Simulation summary

r²SCAN predicts that Au on Mo's site in amorphous MoN (mean over sites) (remark: a learned potential made the glass) has a QTAIM charge of Au of -0.14 e, a Bader region volume of the Au atom of 18.1 Å3, an Au magnetic moment of 0 μ_B and a distance between Au and the closest atom of 2.17 angstrom.